r²SCAN predicts that the (111) coherent twin boundary in GaP (space group No. 216) (rotational twin, free-electron concentration 10×10²⁰ cm⁻³) (remark: not checked against measurements) has a planar fault energy of 13.9 mJ/m².

transition-state theory on r²SCAN+rVV10 predicts that the reaction Si-N + H2 → Si-H + H-N of one molecule with one Si-N bond in amorphous Si52N56H16 (a model of Si-rich SiN:H at 13 at.% H concentration) (one scissile bond of 1.79 Å, chosen for a low-energy TS, Si under attack linked to 2 N and 2 Si, leaving-group N linked to 3 Si at 112° and 115° to the scissile bond) (remark: not checked against measurements; the glass is a bond-switching model; the attacked bond doesn't fully break; no tunnelling or back reaction) has a log10 of the pre-exponential factor in s⁻¹ at 25 °C, including the zero-point contribution of 12.9, a log₁₀ of the elementary-step rate constant in s⁻¹ once the molecule has reached the bond, at 400 °C of 4.2, a log10 per-bond rate (s⁻¹, equilibrated with 1 bar of gas, 400 °C) of -3.5, a log10 of the pre-exponential factor in s⁻¹ at 400 °C, including the zero-point contribution of 12.4, a log₁₀ of the elementary-step rate constant in s⁻¹ once the molecule has reached the bond, at 900 °C of 7.4 and a log10 per-bond rate (s⁻¹, equilibrated with 1 bar of gas, 900 °C) of 0.8.